Simulation summary

Compound	Space group	Case	Method	Remark	Result
m-hafnia	-	C–Ca defect pair (C_O–Ca_Hf), charge +2, on the O site with 3 Hf at 2.04 to 2.14 Å, atom: Ca with 6 O at 2.19 to 2.35 Å and 1 C at 2.52 Å, part of the defect	DFT (r2SCAN)	-	Bader charge of Ca (ground state) 1.54 e
calcium interstitial in amorphous ZrO₂	-	defect charge +2, ensemble average over cells	DFT (r2SCAN)	a learned potential made the glass	Bader charge of Ca (at the start of migration) 1.56 e; net spin moment (at the start of migration) 0.0 μB; distance from Ca to its nearest atom (at the start of migration) 2.20 Å; strain energy of the glass (at the start of migration) 1.66 eV
ruthenium monosilicide (RuSi)	Pm3̄m	vacancy-mediated migration of Ca, on the Si sublattice, in a pair with one Si vacancy	DFT (r2SCAN)	-	Bader charge of Ca (in the lowest state) 1.11 e; magnetic moment of Ca (in the lowest state) 0 μB; relaxation volume (in the lowest state) 2.3 Å³; shortest Ca-Ru distance (in the lowest state) 2.65 Å; shortest Ca-Si distance (in the lowest state) 2.90 Å
wurtzite gallium nitride	P6₃mc	Ca–Ga defect pair (Ca_Ga–Gaᵢ), charge +2, atom: Ca with 6 N at 2.09 to 2.65 Å and 5 Ga at 2.48 to 2.63 Å, part of the defect	DFT (r2SCAN)	-	Bader charge of Ca (ground state) 1.29 e
cobalt disilicide (CoSi₂)	Fm3̄m	vacancy-mediated migration of Ca, on the Si sublattice, in a pair with one Si vacancy	DFT (r2SCAN)	-	Bader charge of Ca (at the transition state) 1.27 e; magnetic moment of Ca (at the transition state) 0 μB; relaxation volume (at the transition state) 9.2 Å³; shortest Ca-Co distance (at the transition state) 2.55 Å; shortest Ca-Si distance (at the transition state) 2.67 Å